Simulation summary

We ran ωB97X-D3(BJ) on gaseous PbBr3⁻ (singlet, anion of: lead tribromide) and found that its Hirshfeld charge of the lead atom is 0.25 e and its Hirshfeld charge per Br atom is -0.41 e.

We ran ωB97X-D3(BJ) on gaseous PbH2⁺ (doublet, in loosely held pieces, cation of: lead dihydride) and found that its Hirshfeld charge of the lead atom is 0.88 e, its Hirshfeld charge per H atom is 0.06 e, its Pb Hirshfeld spin population is 0.97 and its per-atom H Hirshfeld spin population is 0.01.

We ran ωB97X-D3(BJ) on gaseous Pb(OH)3⁺ (singlet, cation of: trihydroxolead) and found that its Hirshfeld charge of the lead atom is 1.13 e and its partial charge per OH ligand by Hirshfeld partitioning is -0.04 e.

When gaseous PbCl3⁺ (singlet, cation of: lead trichloride) is calculated with ωB97X-D3(BJ), the Hirshfeld charge of the lead atom is 0.89 e and the Hirshfeld charge per Cl atom is 0.04 e.

When gaseous Pb(OH)2⁻ (doublet, anion of: dihydroxolead) is calculated with ωB97X-D3(BJ), the Hirshfeld charge of the lead atom is -0.14 e, the partial charge per OH ligand by Hirshfeld partitioning is -0.43 e, the Pb Hirshfeld spin population is 0.91 and the Hirshfeld spin population on each OH ligand is 0.04.

We ran ωB97X-D3(BJ) on gaseous PbS⁻ (doublet, anion of: lead monosulfide) and found that its Hirshfeld charge of the lead atom is -0.31 e, its Hirshfeld charge of the sulfur atom is -0.69 e, its Pb Hirshfeld spin population is 0.85 and its S Hirshfeld spin population is 0.15.

When gaseous PbOCl2 (name: dichlorooxolead) is calculated with ωB97X-D3(BJ), the Hirshfeld charge of the lead atom is 0.74 e, the Hirshfeld charge of the oxygen atom is -0.41 e and the Hirshfeld charge per Cl atom is -0.17 e.

When gaseous PbO (name: lead monoxide) is calculated with ωB97X-D3(BJ), the Hirshfeld charge of the lead atom is 0.52 e and the Hirshfeld charge of the oxygen atom is -0.52 e.

When gaseous Pb(OH)2 (name: dihydroxolead) is calculated with ωB97X-D3(BJ), the Hirshfeld charge of the lead atom is 0.59 e, the lowest net charge (Hirshfeld) on an individual hydroxido ligand is -0.30 e and the highest charge on one hydroxyl ligand from Hirshfeld population analysis is -0.28 e.

When gaseous PbH3 (name: lead trihydride) is calculated with ωB97X-D3(BJ), the Hirshfeld charge of the lead atom is 0.24 e, the Hirshfeld charge per H atom is -0.08 e, the Pb Hirshfeld spin population is 0.75 and the per-atom H Hirshfeld spin population is 0.08.